Compound  Space group  Theory  Result
Rb$_2$BaFeO$_4$  I$\bar{4}$, no. 82  r2SCAN+U  net moment 0.0 μB per atom
Ba7SnBi2O2  I4/mmm  hybrid DFT (HSE06)  computed least direct gap 0.21 eV; computed band gap with spin-orbit coupling 0.00 eV
YbTaO$_4$  P2/c, no. 13  DFT (r2SCAN)  bulk over shear modulus 2.06; longitudinal sound speed 5.13 km/s; transverse sound speed 2.79 km/s; mean sound speed 3.11 km/s; Debye temperature 406 K; minimum lattice thermal conductivity 1.1 W/(m K)
Ca$_3$Ag$_2$Ge$_4$  C2/m, no. 12  DFT (r2SCAN)  mean Bader basin volume (Ca) 14.5 Å³; mean Bader basin volume (Ag) 25.5 Å³; mean Bader basin volume (Ge) 27.5 Å³